formula	space group	system	theory	remark	substitution energy [eV]
Si4 Ta1 Ti3	Pmmm	substitutional As impurity at the Si site (site 1 of 2), substituted fraction x = 1/16	SCAN	doubtful: it includes the strain energy of another functional's geometry	-0.15
ferroelectric LiNbO3	R3c	substitutional Mn impurity at the Li site, substituted fraction x = 1/8	DFT (PBE)	-	2.85
Mo2 S2 Se1 Te1	P3m1	substitutional Sb impurity at the Se site, substituted fraction x = 1/4	MACE-MPA-0+D3(BJ) (machine-learned potential)	-	1.60
Mg2 O3 Zn1	C2/c	substitutional Li impurity at the Zn site, substituted fraction x = 1/6	SevenNet-0 (machine-learned potential)	-	-0.83
ScInSi2O7	C2	Sn substituting for In, 1 in 4	DFT (PBE)	doubtful: it includes the strain energy of another functional's geometry	1.21
GaAl4As3Sb2	Cm	Pb substituting for Al (next to 3 As and 1 Sb), 1 in 12	DFT (PBEsol)	-	1.53
Lu2IrAgBi2	R3m	Ru substituting for Ir, 1 in 4	DFT (PBEsol)	doubtful: it includes the strain energy of another functional's geometry	0.79
Ge3 Si4 Sn1	P3m1	substitutional As impurity at the Ge site (site 1 of 3), substituted fraction x = 1/12	rev-vdW-DF2	doubtful: it includes the strain energy of another functional's geometry	0.57